First-principles data

Task: estimate the TASK result for near-interface Mg_In plus H in an a-HfO2/a-In3GaZn2O8 stack (3.2 Å deep in a-In3GaZn2O8, measured from interface 1) (remark: one site in one model; shallow levels aren't counted).
Answer: only stable charge state within the gap of amorphous In3GaZn2O8 0.00 e

Task: estimate the r²SCAN result for oxygen vacancy near the a-Al2O3/a-In3GaZn2O8 interface (5.2 Å from interface 2 in a-Al2O3, coordinated by 3 Al) (remark: one site in one model; shallow levels aren't counted; the defect moves or rebonds away from this site; a lower structure may be missing).
Answer: only stable charge state within the gap of amorphous In3GaZn2O8 2 e